Calculated properties

COS precursor or reactant on an unpassivated α-Al₂O₃(0001) surface, intact molecule, surface coverage 0.73 nm^-2; RPBE-D3//r2SCAN+rVV10 (remark: not checked against measurements); E_slab+ads − E_slab − E_ads,free: -1.16 eV
clean p(2×2)-reconstructed Ge(100) surface with asymmetric (buckled) dimers after uptake of 4.7 F atoms/nm², surface unit cell of 1.28 nm²; rev-vdW-DF2//r2SCAN+rVV10 (remark: r2SCAN+rVV10 missed its lab check on level shifts); E_vac(modified) − E_vac(unmodified), each relative to the potential deep in the slab: 1.70 eV